First-principles data

Crystal  Functional  Remark  Segregation energy from the same defect in bulk WSi2 (negative if bound) [eV]
diffusion of the pair of substitutional Cl and a vacancy on Si sites along the (114)[1-10] symmetric tilt grain boundary in C11b WSi2  PBEsol  not checked against measurements  -2.87